DFT results

We ran DFT-LDA on the Ag-Cu-Al compound AgCu3Al3 [R3m] and found that its mean density of states in a window of roughly ±0.2 eV centred on EF is 0.302 states/eV per atom.
When Cu2SbSn [Cmmm] is calculated with DFT (PBEsol), the mean density of states in a window of roughly ±0.2 eV centred on EF is 0.393 states/eV per atom and the mean Fermi speed is 10.29 10⁵ m/s.
When ε-Ti2N (-1.5% uniaxial strain along [001]) is calculated with r2SCAN+D3(BJ), the mean density of states in a window of roughly ±0.2 eV centred on EF is 0.439 states/eV per atom, the total energy per atom referenced to zero strain is 3.776 meV/atom and the uniaxial normal stress (compression negative) is -6.773 GPa.
We ran DFT (PBEsol) on Ti2MnFePd2Al2 [P-4m2] and found that its mean density of states in a window of roughly ±0.2 eV centred on EF is 0.434 states/eV per atom, its DOS spin polarization near EF is 26.03 %, its largest local magnetic moment (spin contribution) is 0.983 μ_B, its magnetocrystalline anisotropy energy E_MCA (positive favors an easy axis) is -0.002 meV/atom, its K_MCA (> 0 for an easy axis) is -0.021 MJ/m³ and its orbital moment m_orb of the most strongly magnetic element is 0.015 μ_B.
We ran MS0 on V8Ir [I4/mmm] and found that its mean density of states in a window of roughly ±0.2 eV centred on EF is 1.121 states/eV per atom.
We ran DFT (PBEsol) on CuNiAgIn [Pmm2] (on the lattice of CuAuAgIn) and found that its mean density of states in a window of roughly ±0.2 eV centred on EF is 0.509 states/eV per atom.
We ran LAK on Sc2AuAl4Ge2 [I4/mmm] and found that its mean density of states in a window of roughly ±0.2 eV centred on EF is 0.345 states/eV per atom.
When Zr4PbC2Se [P-6m2] is calculated with r2SCAN+rVV10, the mean density of states in a window of roughly ±0.2 eV centred on EF is 0.335 states/eV per atom.
When the Ti-V-W compound TiV2W [Immm] (-1% biaxial strain in the (100) plane) is calculated with hybrid DFT (HSE06), the mean density of states in a window of roughly ±0.2 eV centred on EF is 0.956 states/eV per atom, the mean Fermi speed is 3.968 10⁵ m/s, the total energy per atom referenced to zero strain is 2.731 meV/atom and the ⟨σ∥⟩ (tension positive) is -3.049 GPa.
We ran DFT (r2SCAN) on C15 ScNi2 (at 2.5 GPa) and found that its mean density of states in a window of roughly ±0.2 eV centred on EF is 0.658 states/eV per atom.
We ran optB88-vdW on the Au-Co-In compound Au3CoIn2 [P3m1] and found that its mean density of states in a window of roughly ±0.2 eV centred on EF is 0.640 states/eV per atom, its DOS spin polarization near EF is -42.22 % and its largest local magnetic moment (spin contribution) is 1.340 μ_B.
When the Ta-Nb compound TaNb6 [I4/mmm] is calculated with r2SCAN+SOC, the mean density of states in a window of roughly ±0.2 eV centred on EF is 1.475 states/eV per atom.
When HfTa2Ge2 (hafnium tantalum germanide) [P4/mbm] (+1% uniaxial strain along [110]) is calculated with hybrid DFT (HSE06), the mean density of states in a window of roughly ±0.2 eV centred on EF is 0.184 states/eV per atom.
We ran DFT (PBEsol) on Y4SnSbS2 [P2/m] (-2.4% biaxial strain in the (010) plane) and found that its mean density of states in a window of roughly ±0.2 eV centred on EF is 0.382 states/eV per atom, its total energy per atom referenced to zero strain is 10.98 meV/atom and its ⟨σ∥⟩ (tension positive) is -3.235 GPa.
When the Ni-Pt-Al compound Ni2PtAl3 [Cmmm] (on the lattice of Ru2PtAl3) is calculated with HISS, the mean density of states in a window of roughly ±0.2 eV centred on EF is 0.285 states/eV per atom.
We ran rev-vdW-DF2 on Zr3SSe3Te2 [P3m1] (+2.4% biaxial strain in the (0001) plane, other dimensions held) and found that its mean density of states in a window of roughly ±0.2 eV centred on EF is 0.212 states/eV per atom, its total energy per atom referenced to zero strain is 10.47 meV/atom and its ⟨σ∥⟩ (tension positive) is 2.575 GPa.
We ran optPBE-vdW on Bi2Te3 (bismuth telluride) [C2/m] and found that its mean density of states in a window of roughly ±0.2 eV centred on EF is 0.063 states/eV per atom.
We ran DFT-LDA on the Zr-Mo compound ZrMo2 [Fd-3m] (on the lattice of ZrCo2) and found that its mean density of states in a window of roughly ±0.2 eV centred on EF is 0.678 states/eV per atom.
When Ce2SeH4 [R-3m] is calculated with DFT (r2SCAN), the mean density of states in a window of roughly ±0.2 eV centred on EF is 0.883 states/eV per atom, the DOS spin polarization near EF is 99.90 % and the largest local magnetic moment (spin contribution) is 0.948 μ_B.
We ran DFT-LDA on TaP [Fm-3m] and found that its mean density of states in a window of roughly ±0.2 eV centred on EF is 0.650 states/eV per atom, its mean Fermi speed is 7.420 10⁵ m/s, its Hill-averaged shear modulus GH is 85.03 GPa, its E_VRH is 224.5 GPa, its ΔE relative to I41md is 531.3 meV/atom and its Hill-averaged Poisson ratio is 0.320.
When the Ba-Zn-In-Ga compound BaZnInGa2 [Imm2] is calculated with DFT (r2SCAN), the mean density of states in a window of roughly ±0.2 eV centred on EF is 0.347 states/eV per atom, the Hill-averaged shear modulus GH is 30.09 GPa, the E_VRH is 75.13 GPa, the Hill-averaged Poisson ratio is 0.248, the polycrystalline longitudinal sound velocity is 3.755 km s⁻¹ and the transverse acoustic velocity vT in polycrystalline form is 2.172 km s⁻¹.
We ran r2SCAN+SOC on Mo2Ru5 [R-3m] and found that its mean density of states in a window of roughly ±0.2 eV centred on EF is 1.114 states/eV per atom.
We ran r2SCAN+rVV10 on NbSn2S6 (niobium tin sulfide) [P-31m] and found that its mean density of states in a window of roughly ±0.2 eV centred on EF is 0.244 states/eV per atom.
We ran DFT (PBEsol) on the La-Cu-Li compound La3Cu2Li4 [C2/m] and found that its mean density of states in a window of roughly ±0.2 eV centred on EF is 0.821 states/eV per atom, its Hill-averaged shear modulus GH is 8.97 GPa, its E_VRH is 23.95 GPa, its Hill-averaged Poisson ratio is 0.335, its polycrystalline longitudinal sound velocity is 2.857 km s⁻¹ and its transverse acoustic velocity vT in polycrystalline form is 1.423 km s⁻¹.